Calculated properties

Calculations on ordered Ge0.5Si2.5N4 in F-43m (+1.6% strain applied along the [111] axis) with DFT-HSE06 yield a calculated electronic band gap of 4.71 eV.

Calculations on GeSi3 in P3m1 (at 2 GPa) with DFT-PBEsol yield a calculated min. direct gap of 0.689 eV.

Calculations on Rb3OI in Pm-3m with DFT-PBEsol yield an elastic constant C44 of 9.75 GPa, a Poisson's ratio (Voigt–Reuss–Hill average) of 0.237, a polycrystalline longitudinal elastic wave velocity vl of 2.949 km/s, a S-wave velocity of the polycrystalline material of 1.732 km/s and an elastic-constant Debye temperature TD of 176.6 K.

With DFT-PBEsol, we obtain for PbSe2Sn3Te2 in Fmm2 a V/N of 29.8 A^3/atom.

Calculations on Ti2NbWN2 in P4mm with PET-MAD-S 1.6 (machine-learned potential) yield an elastic constant C44 of 92.04 GPa, a Poisson's ratio (Voigt–Reuss–Hill average) of 0.317, a polycrystalline longitudinal elastic wave velocity vl of 5.835 km/s, a S-wave velocity of the polycrystalline material of 3.020 km/s and an elastic-constant Debye temperature TD of 435.8 K.

With DFT-r2SCAN, we obtain for NbTaZr in I4mm a V/N of 19.7 A^3/atom.

Calculations on LaTiNi2Zn in I-4m2 with DFT-HSE06 yield a calculated electronic band gap of 0.00 eV.

With DFT-HSE06, we obtain for DySc4 in I4/mmm (remark: doubtful) a V/N of 27.1 A^3/atom.

Calculations on IrLa2Te in R-3m with DFT-HSE06 yield a ΔHf of -1.29 eV per atom.

With MACE-MPA-0 (machine-learned potential), we obtain for Al2LaZn2 in P4/mmm an elastic constant C44 of 58.56 GPa, a Poisson's ratio (Voigt–Reuss–Hill average) of 0.217, a polycrystalline longitudinal elastic wave velocity vl of 4.850 km/s, a S-wave velocity of the polycrystalline material of 2.914 km/s and an elastic-constant Debye temperature TD of 351.7 K.

With DFT-PBEsol, we obtain for MgCd5S4Se2 in Cm (remark: doubtful) an ε∞ (isotropic average) of 6.173 and a zero-frequency electronic refractive index (directional average) of 2.485.

Calculations on Al3Co2Mn in P4/mmm with AM05 yield a V/N of 11.6 A^3/atom.